Computed values

PET-OMAD-S (machine-learned potential) run on Be2Si (Fm-3m) (remark: without LO-TO splitting) finished: ω_max(Γ) = 463 cm^-1
r2SCAN run on Cu4AlGaS6 (Cm) (remark: without LO-TO splitting) finished: ω_max(Γ) = 445 cm^-1
MACE-MPA-0 (machine-learned potential) run on Ta2HfC3 (Immm) (remark: without LO-TO splitting) finished: ω_max(Γ) = 659 cm^-1
PET-OMat-S (machine-learned potential) run on HfTi3Pd2 (No. 99) (remark: without LO-TO splitting) finished: ω_max(Γ) = 291 cm^-1
GFN1-xTB (tight binding) run on TiMoSSe3 (No. 156), (0001) in-plane biaxial strain of +1.6%, no out-of-plane cell relaxation (remark: doubtful: it relaxed to a cell whose proportions differ from the given one's by over 8%; without LO-TO splitting) finished: ω_max(Γ) = 301 cm^-1
PBEsol run on SrNiO3 (No. 186) (remark: without LO-TO splitting) finished: ω_max(Γ) = 668 cm^-1
vdW-DF2 run on B19 MoIr, (001) in-plane biaxial strain of +1% (remark: without LO-TO splitting) finished: ω_max(Γ) = 193 cm^-1
r2SCAN run on La3YIn2Se3S3 (No. 8) (remark: without LO-TO splitting) finished: ω_max(Γ) = 231 cm^-1
PBEsol run on Sc2In2S (No. 166) (remark: without LO-TO splitting) finished: ω_max(Γ) = 373 cm^-1
HSE06+D3(BJ) run on SO3 (No. 14), (010) in-plane biaxial strain of +1% (remark: without LO-TO splitting) finished: ω_max(Γ) = 1562 cm^-1
rev-vdW-DF2 run on AuGaSTe (No. 24) (remark: without LO-TO splitting) finished: ω_max(Γ) = 287 cm^-1
PET-OMAD-S (machine-learned potential) run on GaPSSe3 (P1) (remark: without LO-TO splitting) finished: ω_max(Γ) = 499 cm^-1
HSE06 run on NbRh3 (Pm-3m) (remark: without LO-TO splitting) finished: ω_max(Γ) = 234 cm^-1
optB88-vdW run on KInSe2 (P-3m1) (remark: without LO-TO splitting) finished: ω_max(Γ) = 189 cm^-1
PBEsol run on Ti4Ta4SiGe3 (No. 38), (100) in-plane biaxial strain of +1.2% (remark: without LO-TO splitting) finished: ω_max(Γ) = 355 cm^-1
MACE-MPA-0 (machine-learned potential) run on BaNbP2O8 (C2/m), +0.75% uniaxial strain along [100] (remark: without LO-TO splitting) finished: ω_max(Γ) = 1104 cm^-1